Simulation summary

In8As7Sb (P-4m2) by HSE06 hybrid DFT -> mean atomic volume 29.1 Å³/atom
beta-oxygen (R-3m, #166), -1% biaxial strain in the (0001) plane by r2SCAN+D3(BJ) -> magnetic moment 1.00 μB per atom
Fe2MoTe6 (C2/m) by r2SCAN+rVV10 -> mean atomic volume 23.7 Å³/atom
Pb3Au2Zn2P4 (P-3m1, #164), +2.4% shear strain between [11-20] and [0001] by DFT (PBEsol) -> calculated electronic band gap 0.00 eV